B1 hafnium carbide; HSEsol; DOS near E_F (about ±0.4 eV) 0.106 states/eV per atom
NiCoRuSi2 (Pmma, no. 51); r²SCAN (remark: doubtful: the cell and its end members may not have kept one structure); alloy formation enthalpy from the Pmma parent compounds NiCo2Si2 and NiRu2Si2 -33.94 meV/atom
Ba2Sr2IrS6 (R32, no. 155); r²SCAN; ΔE_f -1.8 eV atom⁻¹
Pd5Ni(110) surface (P4/mmm, no. 123), 5.8-Å-thick slab; BEEF-vdW; net magnetic moment μ 0.4 μ_B/atom
Hf2SnSe6 (C2/m, no. 12), nanosheet, 2 monolayers; HSE06+D3; computed energy band gap 1.1 eV
CsBaIrH6(110) surface (F-43m, no. 216), 5.8-Å-thick slab; vdW-DF; conduction band minimum below the vacuum level 0.7 eV
Eu5Pd2 (C2/c, no. 15); PET-OMat-S (machine-learned potential); atomic volume 32 Å3/atom
Ru2Ir2CuAl3 (R-3m), (11-20) surface, 6.3 Å film; GGA-PBEsol; computed energy band gap 0.0 eV
Nb2Mn3Rh (P6_3/mmc, no. 194), V_Mn⁰, pure-element reservoirs, 36-atom supercell; GGA-PBEsol; formation enthalpy 2.6 eV
Ta2Nb (I4/mmm, no. 139), V_Nb⁰, in the niobium-rich limit, using a cell of 27 atoms; HSE06 (remark: doubtful: it includes the strain energy of another functional's geometry); formation enthalpy 3.3 eV
CaIrO4(010) surface (P2_1/c, no. 14), 10.3-Å-thick slab; MACE-MPA-0 (machine-learned potential); surface energy per unit area 0.7 J/m2
In4Ga2AlP7 (R3m, no. 160), V_P⁰ (site 3 of 7), 42-atom supercell; r²SCAN (remark: doubtful: the moment doesn't fit the electron count, so bands are partly filled on this k-mesh); total spin magnetic moment of the cell 0.546 μB; largest atomic spin magnetic moment 0.049 μB
Hf5ZrV2N8 (P4mm, no. 99), Bi_Hf (site 3 of 5), 10% Bi substitution; GGA-PBEsol (remark: doubtful); DOS near E_F (about ±0.4 eV) 0.429 states/eV per atom; DOS spin polarization near E_F 0.68 %; total spin magnetic moment of the cell 0.195 μB; largest atomic spin magnetic moment 1.008 μB
Pb2SeTe (I41/amd), neutral Se vacancy, 32-atom cell, from the pure elements; LDA (remark: doubtful: it includes the strain energy of another functional's geometry); formation enthalpy 2.5 eV
Pb2CdSeTe2 (P-3m1, no. 164), Sb_Te, site fraction 1/8; HSE06 (remark: doubtful: it includes the strain energy of another functional's geometry); substitution energy E_sub 1.7 eV
Y3Ni6Al2 (Im-3m, no. 229), Zr_Y, site fraction 1/12; GGA-PBEsol; DOS near E_F (about ±0.4 eV) 0.685 states/eV per atom